DFT results

ordered Zn0.5Cd0.5GePAs (C2, no. 5) (+3% [010]/[100] shear strain) was studied in DFT (r2SCAN), where its m_e* equals 0.07 m0.